Simulation summary

tetragonal rutile SnO2 by SevenNet-0+D3(BJ) (machine-learned potential) → structural energy difference relative to the R32 form -510.4 meV/atom